DFT results

According to GGA-PBEsol, the band of the bend of OH bonded to Si (the highest in wavenumber of 3 such; one mode per cell) at the reacting site after the step O-H* + SiPh(OMe)3 → O-SiPh(OMe)2* + MeOH on hydroxylated (101) face of α-cristobalite SiO2 with 4.9 OH nm⁻² present as single silanols (1.6 nm² cell) (remark: not checked against measurements; another conformer than in r2SCAN+rVV10; the product may have lower forms; rough, from few k-points) has an in-plane IR intensity per cell (x + y) of 44 km/mol.